DFT results

SnSiGe2Se8 (C2); HSE06 hybrid DFT; enthalpy of formation -0.37 eV atom⁻¹
Rh6Mn2B (Fm-3m); r2SCAN meta-GGA; enthalpy of formation -0.32 eV atom⁻¹